DFT results

Crystal	Symmetry	Case	Method	Remark	Result
MgBeZnTe3(11-20) surface	P3m1	d_slab = 4.2 Å	MS0	doubtful: it includes the strain energy of another functional's geometry	surface energy 0.25 J m⁻²
Pd2AgCu3	P4/mmm	-	r2SCAN meta-GGA	-	N(E) within ~0.2 eV of EF 0.228 states/eV per atom
Ba2PtGa	R3m	(11-20) surface, 4.5 Å film	rev-vdW-DF2	-	electron work function 2.56 eV
Y4Ge7	P21	neutral Va_Ge defect (site 1 of 4), 44-atom simulation cell, Y-rich chemical potentials	HSE06 hybrid DFT	doubtful: it includes the strain energy of another functional's geometry	defect formation energy -1.12 eV
Rh3Cu4(110) surface	I4/mmm	d_slab = 9.4 Å	DFT (PBEsol)	-	surface energy 2.34 J m⁻²
Nb5O2	I4/mmm	-	r2SCAN+D3(BJ)	-	unit-cell edge length a 3.156 angstrom; length of lattice vector c 19.45 angstrom; crystal density 8.514 g/cc; mean NN distance 2.337 angstrom; average distance from O to its 6 nearest neighbors 2.275 angstrom
Sr2Pt4Zn3Al	P-4m2	neutral Va_Zn defect (4-fold site), 40-atom supercell	r2SCAN meta-GGA	-	mean outward NN displacement Δr around the defect -0.072 angstrom; largest displacement of a host atom 0.072 angstrom
Sc4Se3S	Cmmm	Cl_Se defect (site 2 of 2), substitution level 1/12	DFT (PBEsol)	-	N(E) within ~0.4 eV of EF 0.513 states/eV per atom
CoPt2Ni2	R3m	-	r2SCAN meta-GGA	-	N(E) within ~0.2 eV of EF 0.934 states/eV per atom; spin polarization P close to the Fermi level -64.06 %; maximum atom-resolved spin moment 2.120 μB
gadolinium disilicate (Gd2Si2O7)	C2/m	-	DFT (PBEsol)	-	maximum atom-resolved spin moment 6.860 μB
PbCdSnTe3(100) surface	Imm2	d_slab = 4.4 Å	HSEsol+SOC	doubtful: the k-points may have missed a band edge, or a crossing of bands	calculated energy band gap 1.22 eV
MoAs2	C2/m	(010) surface, 8.2 Å film	HSE06 hybrid DFT	-	N(E) within ~0.2 eV of EF 0.412 states/eV per atom
tetragonal yttrium dicarbide	I4/mmm	Hf_Y defect, substitution level 1/8	r2SCAN meta-GGA	-	energy of substitution 1.20 eV
CaBiSbO4	C2/m	-	r2SCAN meta-GGA	-	E_f -1.91 eV/atom
dicadmium stannate (Cd2SnO4)	Pbam	Si_O defect (5-fold site), substitution level 1/16	HSE06 hybrid DFT	doubtful: it includes the strain energy of another functional's geometry	energy of substitution 7.11 eV
LaPdAuSn2	P4/nmm	(100) surface, 4.6 Å film	HSE06 hybrid DFT	doubtful: it includes the strain energy of another functional's geometry	surface energy 0.94 J m⁻²